Computed values

crystal  symmetry  system  method  remark  result
bare Ir(111)  -  W atom (bonded to 6 C) of intact adsorbed W(CO)6, coverage 0.98 per nm²  r2SCAN+rVV10  at best metastable, as a reacted form is lower  shortest W-C bond distance 2.01 Å; d_max(W–C) 2.18 Å; height above the topmost non-hydrogen atom of the adsorbate-free surface 2.8 Å
free-standing (01-12)-cut membrane of corundum-structured Al2O3 (R-3c) comprising 6 cationic layers  -  pristine surface, indexed using lattice parameters 4.8, 4.8 and 13.0 Å  one-shot HSE06 on r2SCAN+rVV10 orbitals and geometries  not checked against measurements; the k-mesh can miss a band edge  electron affinity E_vac − EC (bulk EC, avg. of both faces) -0.10 eV
amorphous HfO2 with 6.7×10¹⁴ OH/cm²  -  reaction [CH3S]* + Hf(NMe2)4 → NMe2* + [CH3S]Hf(NMe2)3 (Hf(NMe2)4 = tetrakis(dimethylamido)hafnium) at a full inhibitor layer of methanethiol (bound by MeSH + OH* → CH3S* + H2O; 3.3 per nm²), 1.19 nm² surface unit cell, gas-phase pressure of 10 Pa  transition-state theory on r2SCAN+rVV10  not checked against measurements; from a constrained structure, not a true saddle; one patch of a glass that a learned potential made; the products lie above the transition state; the separated products may be too high; with estimated vibrations  log10 of the net turnover frequency in s⁻¹ at 150 °C, neglecting competing reactions -5.6; log10 of the net turnover frequency in s⁻¹ at 250 °C, neglecting competing reactions -6.0; log10 of the net turnover frequency in s⁻¹ at 350 °C, neglecting competing reactions -6.2
bare Cu(111) surface  -  ordered monolayer of the carboxylic acid C12H25NO2 (R-COOH → RCOO* + ½ H2, R = 11-aminoundecyl), molecular coverage 3.64 nm⁻², 1 per periodic cell  rev-vdW-DF2  this kind of calculation missed its lab check; such changes were mostly too negative  Φ_coated − Φ_uncoated -1.55 eV
the aqueous cleavage of the Hf-O bond of Hf(OH)3-OHf(OH)3 (a cluster model of HfO2) by HF2⁻  -  no further explicit waters, etchant at 1 mol/L, a path on which the metal first binds the new group  ωB97M-V/SMD//B3LYP-D4  this method missed its lab check; the metal has fewer neighbors than in many solids, so may react far more easily than its film; the metal may hold too few waters; with so few waters the separated reactants lie too high, so the etchant seems too reactive; ωB97M-V's barriers on metals are below measured ones; forms with a further bridge, which can be much lower, were left out  gas-phase electronic contribution to the activation free energy at 25 °C 26.4 kJ/mol; continuum solvation correction ΔΔG_solv to the free-energy barrier at 25 °C 59.9 kJ/mol; ZPE contribution to ΔG‡ at 25 °C -15.3 kJ/mol; thermal enthalpy correction to ΔG‡ (excluding ZPE) at 25 °C 0.4 kJ/mol; entropic contribution (−TΔS‡) to the Gibbs free energy of activation at 25 °C -3.5 kJ/mol
InMe3 adsorbed on a free monolayer of h-BN  -  undissociated, 0.74 molecules/nm²  r2SCAN+rVV10  not checked against measurements  adsorption energy, negative when adsorption is favourable -0.61 eV
amorphous InGaZnO4 of low density (4.75 g/cm³)  -  O atom (bonded to 1 In and 3 Zn; 3.03 Å from the defect) at an O vacancy holding one H (charge -1; as H on metal; the missing O was bonded to 3 In; nearest metals In at 1.6 Å, In at 1.9 Å, In at 2.1 Å, Zn at 3.0 Å and Zn at 3.3 Å)  HSE06 on r2SCAN geometries  such values missed their lab check; a learned potential made the glass; it may ionize in a larger cell; metals trap two of the electrons, and in HSE06 such forms are almost never as stable as charge +1; the sign means little, as η is near 1  ¹⁷O quadrupole coupling constant (C_Q) -1.14 MHz
an O dangling bond (backed by one Si) near the interface of SiO2 on Si0.75Ge0.25(001) strained to Si  -  5.4 Å into the amorphous SiO2 from interface 1  HSE06  one site in one model  total spin moment in charge state -1 0.00 Bohr magnetons; minimum bond length at the O atom (O–Si bond), charge state -1 1.532 Å; partial charge of the oxygen atom from intrinsic atomic orbitals, charge state -1 -1.06 e
gas-phase dissociative ionization e⁻ + SnMe3(OSiH3) → SnMe2(OSiH3)⁺ + CH3 + 2 e⁻  -  -  r2SCAN-D4//ωB97X-D3(BJ)  not checked against measurements  minimum energy thermochemically required for the reaction at 0 K 9.45 eV
S substituting for Mo at the metastable form of the coincidence interface of tetragonal MoSi2(110) with O-terminated α-quartz SiO2(0001)  -  interfacial solute density of one atom per 1.59 nm², 9:7 surface cells in coincidence at 19°, SiO2 side strained by 4.4% and 4%  RPBE  the same calculation in r2SCAN missed its lab check; an idealized interface, with no sites tried inside the SiO2; the partner has distorted; the clean interface may be only metastable; the conductor would break within itself first; the fracture surfaces are metastable; the bare oxygen-rich face may have a lower form  ΔW_sep per solute atom (Rice-Wang), solute on the MoSi2 fracture surface, negative for embrittlement -0.12 eV
TiClBr⁺ + Cl dissociation pathway of isolated TiCl2Br⁺  -  -  ωB97M-V//ωB97X-D3(BJ)  not checked against measurements; unsure, as CCSD(T) disagrees  fragmentation energy at 0 K 3.38 eV
clean Mo(110) surface  -  reaction [C4H10O3P]* + Ru(tmm)(CO)3 → [C4H10O3P]Ru(tmm)(CO)2* + CO (Ru(tmm)(CO)3 = tricarbonyl(trimethylenemethane)ruthenium) at a full inhibitor layer of butylphosphonic acid (bound by BuPO3H2 → PC4H10O3* + ½ H2; 5.9 per nm²), 1.54 nm² surface unit cell, gas-phase pressure of 10 Pa  transition-state theory on rev-vdW-DF2//r2SCAN+rVV10  not checked against measurements; from a constrained structure, not a true saddle; the final products' energy is unknown; with estimated vibrations  log10 of the net turnover frequency in s⁻¹ at 150 °C, neglecting competing reactions -89.5; log10 of the net turnover frequency in s⁻¹ at 250 °C, neglecting competing reactions -73.0; log10 of the net turnover frequency in s⁻¹ at 350 °C, neglecting competing reactions -61.7
hydroxylated ZrO2(-111) in the monoclinic phase, with 4.5 bridging OH/nm²  -  reaction O-H* + Hf(NMe2)4 → O-Hf(NMe2)3* + HNMe2 (Hf(NMe2)4 = tetrakis(dimethylamido)hafnium) at a full inhibitor layer of acetylacetone (enol) (bound by Hacac + OH* → C5H7O2* + H2O; 3.0 per nm²), 1.33 nm² supercell  r2SCAN+rVV10  an unconfirmed saddle  H–N distance of the forming or breaking bond in the activated complex 1.03 Å; Hf–O distance of the forming or breaking bond in the activated complex 2.87 Å; O–H distance of the forming or breaking bond in the activated complex 1.82 Å; Hf–N distance of the forming or breaking bond in the activated complex 2.23 Å
α-quartz SiO2  P3221  Cu on Si's site, charge 0, spin 3/2, about C2 symmetry, nucleus: Si with 4 O at 1.61 to 1.63 Å, 3.11 Å from the atom with the most spin, mean of 2 alike, the higher in isotropic coupling's size of 2 such  r2SCAN on HSE06 geometries  -  net spin within the atom's Voronoi cell 0.004 electrons
the gas-phase reaction WOF4(NH3) → WOF4 + NH3  -  -  ωB97M(2)//PBE0-D3(BJ)  this method missed its lab check  reaction enthalpy for bond cleavage at 298 K 107.1 kJ/mol
bixbyite In2O3  Ia-3  Ti on In's site next to interstitial O, charge 0, spin 1/2, on the In site with 6 O at a mean 2.19 Å, about C1 symmetry, nucleus: In with 6 O at 2.12 to 2.27 Å, 2.64 Å from the atom with the most spin  r2SCAN on HSE06 geometries  this charge is never the stable one; the sign means little, as η is near 1  ¹¹⁵In nuclear quadrupole coupling constant 150 MHz